First-principles data

HSE06 run on CaRbCsBrI3 (Imm2) finished: formation energy = -1.88 eV atom⁻¹